1. Hf2CoIrBi2 in Pm: DFT (r2SCAN) average atomic basin volume of hafnium from Bader analysis 15.3 Å³, average atomic basin volume of cobalt from Bader analysis 16.9 Å³, average atomic basin volume of iridium from Bader analysis 25.1 Å³, average atomic basin volume of bismuth from Bader analysis 26.1 Å³
2. alpha-manganese tetrafluoride: r²SCAN+U maximum spin moment within an atomic sphere 2.36 μ_B, total energy of the lowest non-AM ordering minus that of the lowest AM ordering -2.5 meV per magnetic atom
3. Sr2CuGe2O7 in P-42_1m: DFT (r2SCAN) D_calc 4.60 g cm⁻³
4. RbLiS in P4/nmm: DFT (r2SCAN) per-atom electron population of the occupied Rb(4p) states 6.0, occupied Rb 4p band centre relative to the VBM -10.74 eV, per-atom electron population of the occupied S(3p) states 5.4, occupied S 3p band centre relative to the VBM -0.91 eV
5. Gd3AcV4O16 in C222: r²SCAN shifted to the HSE06 gap n(0) 2.03, ε_inf 4.11, n at 589 nm 2.08, long-wavelength Δn 0.158, Δn(589 nm) 0.172, Abbe number V_d 28
6. ZrTi2Sn in Cmcm: DFT (r2SCAN) Zr-4d N(E_F) per eV per Zr atom 0.56, Ti-3d N(E_F) per eV per Ti atom 0.65, Sn-5s N(E_F) per eV per Sn atom 0.003, Sn-5p N(E_F) per eV per Sn atom 0.098
7. ordered Hf1.5Zr0.5Co in Fmm2: DFT (r2SCAN) Hf-5d N(E_F) per eV per Hf atom 0.66, Zr-4d N(E_F) per eV per Zr atom 0.68, Co-3d N(E_F) per eV per Co atom 0.47
8. Cu3Cr9Se16 in R3m: DFT (r2SCAN) Cu-3d N(E_F) per eV per Cu atom 0.28, Cr-3d N(E_F) per eV per Cr atom 0.23, Se-4p N(E_F) per eV per Se atom 0.27
9. Cu2ZnNiTe4 in I-42m: r²SCAN+rVV10 Ni spin moment magnitude (with SOC) 0.74 μ_B
10. Ba2Rh5Sb4 in Fmmm: DFT (r2SCAN) computed electronic band gap 0.00 eV
11. SrLuAuSe3 in P21/m: r²SCAN+rVV10 unsigned quadrupole coupling constant (QCC) of Lu 415 MHz, position of the highest-frequency peak in the lutetium NQR spectrum 80.9 MHz
12. YNi2Al5 in I4/mmm: DFT (r2SCAN) ΔH_f -0.54 eV/atom
13. Fe3Co2 in I4/mmm: DFT (r2SCAN) d_NN(Fe–Co) 2.45 angstrom
14. Ti3NiIr2ZnAl2 in Amm2: DFT (r2SCAN) compression modulus 181 GPa
15. K3Ba2UO6 in C2/m: r²SCAN+U effective electron mass at 14° to the ab-plane normal 1.9 m₀, m_e* along b 3.6 m₀, m_e* at 14° from a 4.1 m₀
16. Ho3Ag3Ga8 in Immm: DFT (r2SCAN) (remark: metallic, and in good metals electrons carry most of the heat) Pugh's ductility index (B/G) 1.79, longitudinal elastic wave velocity (v_l) 4.25 km s⁻¹, transverse sound velocity 2.40 km s⁻¹, Debye sound velocity v_D 2.67 km s⁻¹, Debye temperature 301 K, κ_ph,min 0.72 W m-1 K-1
17. Fe3OF5 in Pmn21: r²SCAN+U computed direct band gap 0.71 eV
18. PtAuSn2 in P-3m1: DFT (r2SCAN) d_NN(Pt–Sn) 2.75 angstrom, d_NN(Pt–Au) 2.77 angstrom
19. δ-Ti3Hg in Pm-3m: DFT (r2SCAN) average atomic basin volume of titanium from Bader analysis 14.3 Å³, average atomic basin volume of mercury from Bader analysis 29.0 Å³
20. Rb2NiCrS4 in Fddd: r²SCAN+rVV10 atomic volume 24.7 A^3/atom
21. ZrNiZnAl in F-43m: DFT (r2SCAN) unscreened plasma frequency 5.07 eV, RMS Fermi velocity 6.43 ×10⁵ m/s, product of resistivity and mean free path 12.5 ×10⁻¹⁶ Ω m²
22. ScGa2AlO6 in C2/c: DFT (r2SCAN) average atomic basin volume of scandium from Bader analysis 8.2 Å³, average atomic basin volume of gallium from Bader analysis 8.5 Å³, average atomic basin volume of aluminum from Bader analysis 3.3 Å³, average atomic basin volume of oxygen from Bader analysis 13.1 Å³
23. CoBiAs in P21/c: DFT (r2SCAN) small-sphere absorption in water over the 400–700 nm range 7.2 μm²/μm³, small-sphere absorption in water over the 700–1350 nm range 2.3 μm²/μm³
24. ordered BaIn0.5Ga0.5 in Amm2: DFT (r2SCAN) (remark: elastically unstable) elastic constant C11 55.9 GPa, elastic constant C12 9.6 GPa, elastic constant C13 7.1 GPa, elastic constant C22 45.7 GPa, elastic constant C23 19.0 GPa, elastic constant C33 14.5 GPa
25. Sc4HfRu5 in P4/mmm: DFT (r2SCAN) Im ε_inter at ħω = 3 eV 13, Im ε_inter at ħω = 5 eV 13
26. K4IrH6 in Im-3m: DFT (r2SCAN) average imaginary part of the interband relative permittivity (800–2500 nm) 2.5
27. BaNiHfS3 in Cmcm: DFT (r2SCAN) small-sphere absorption in water over the 400–700 nm range 12 μm²/μm³, small-sphere absorption in water over the 700–1350 nm range 2.4 μm²/μm³
28. Ca5Pd4In in P4/mmm: DFT (r2SCAN) average atomic basin volume of calcium from Bader analysis 13.9 Å³, average atomic basin volume of palladium from Bader analysis 30.3 Å³, average atomic basin volume of indium from Bader analysis 37.1 Å³
29. Cu2CdSiSe3S in Cm: DFT (r2SCAN) Pugh's ductility index (B/G) 2.59, longitudinal elastic wave velocity (v_l) 4.54 km s⁻¹, transverse sound velocity 2.29 km s⁻¹, Debye sound velocity v_D 2.57 km s⁻¹, Debye temperature 275 K, κ_ph,min 0.66 W m-1 K-1
30. SrCaAu in I4mm: DFT (r2SCAN) unscreened plasma frequency 4.57 eV, RMS Fermi velocity 5.94 ×10⁵ m/s, product of resistivity and mean free path 15.5 ×10⁻¹⁶ Ω m², smallest intraband plasma frequency 4.48 eV, largest intraband plasma frequency 4.62 eV, ρ × λ (best axis) 14.8 ×10⁻¹⁶ Ω m²
31. ordered W0.5Mo0.5Se1.5S0.5 in P3m1: r²SCAN+rVV10 valence-band separation E_v1 − E_v2 0.08 eV
32. SrGeWO6 in P312: DFT (r2SCAN) electric field gradient V_zz at Sr -3.20 ×10²¹ V/m², η_Q(Sr) 0.00, unsigned quadrupole coupling constant (QCC) of Sr 23.6 MHz, position of the highest-frequency peak in the strontium NQR spectrum 3.93 MHz, electric field gradient V_zz at Ge -0.91 ×10²¹ V/m², η_Q(Ge) 0.00